1. PdCuF6 [R-3], Au substituting for Cu, 1 in 4: vdW-DF-C09 (remark: doubtful: it includes the strain energy of another functional's geometry) substitution energy 2.55 eV
2. ZB indium phosphide, ruthenium-for-indium substitution (RuIn), 1 of 16 replaced: LDA computed widest gap near the Fermi level 0.350 eV, computed gap between filled and empty levels 0.000 eV [measured: undoped InP (zincblende, F-43m): band gap = 1.34 eV (298 K, direct)]